Computed values

monoclinic Hg$_{2}$PbO$_{4}$ (C2/m, #12) | r²SCAN | ΔH$_{f}$: -0.62 eV per atom